Task: estimate the PBE result for FeB-type HfSi.
Answer: ΔE_f -0.81 eV per atom
In experiments on HfSi (Pnma), the formation enthalpy is -142 kJ/mol (298 K).

Q: What does RPBE give for L21 MnRh2Ge?
A: The ΔE_f is -0.46 eV per atom.